[r2SCAN meta-GGA] BiAlF6 (space group R-3): calculated E_g^dir = 6.094 eV
[DFT (PBEsol)] FeCo2Ir2ZnGa2 (space group P4mm): mean atomic volume = 12.4 Å³ per atom
[DFT (PBEsol)] Sn2Cd3Se2Te3 (space group #44): N(E) within ~0.2 eV of E_F = 0.189 states/eV per atom
[SCAN+rVV10] NbPt2Co (space group #123): mean atomic volume = 14.0 Å³ per atom
[PET-MAD-S 1.6 (machine-learned potential)] Cu3CS4 (space group #121), uniaxial strain ε = -1% along [001]: elastic strain energy = 0.371 meV per atom, stress along the uniaxial loading direction (positive for tension) = -0.771 GPa
[HSE06 hybrid DFT] copper(I) ferrite (space group #194), moments aligned in the same direction: largest single-site spin moment (m_max) = 1.038 μB [experimental value: CuFeO2 (delafosite, R-3m): ordered moment 4.4 μB (for Fe)]
[HSE06+D3(BJ)] C4H4Br2HgN2 (space group #15): Debye temperature Θ_D from the average sound velocity = 141.1 K
[PET-OMat-S (machine-learned potential)] Ta4Cu (space group #87): compression modulus = 178 GPa
[DFT (PBEsol)] Sc3HfCo4 (space group #47), biaxially strained by +1.5% in the (001) plane: longest Hf–neighbour distance in the first coordination sphere = 2.713 Å, strain perpendicular to the (001) plane = -1.285 %
[PET-OMAD-S+D3(BJ) (machine-learned potential)] CI3F3Si (space group #12) (remark: doubtful: it relaxed to a cell whose proportions differ from the given one's by over 8%): mean atomic volume = 26.4 Å³ per atom
[r2SCAN meta-GGA] TiCr2Pd9 (space group #123): volumetric mass density = 10.41 g cm⁻³, avg. NN distance r_NN = 2.730 Å, a-axis length = 3.888 Å, length of lattice vector c = 11.72 Å, Pd-site bond length averaged over the 12 nearest neighbours = 2.753 Å
[MACE-MPA-0 (machine-learned potential)] Cs3Li3As2 (space group #166): compression modulus = 15 GPa
[r2SCAN meta-GGA] CoPtIr2Ge2Si6 (space group #6), biaxially strained by -1% in the (001) plane: longest Ge–neighbour distance in the first coordination sphere = 3.087 Å, strain perpendicular to the (001) plane = 1.502 %
[BLYP] LaZnAl (space group #186): N(E) within ~0.2 eV of E_F = 0.219 states/eV per atom
[DD-r2SCANH] Te2SeSO8 (space group #8), uniaxial strain ε = -2.4% along [100]: calculated E_g^dir = 5.288 eV
[r2SCAN meta-GGA] Pd9AuSn2 (space group P4/mmm) (remark: without LO-TO splitting): highest optical phonon frequency at Γ = 201 1/cm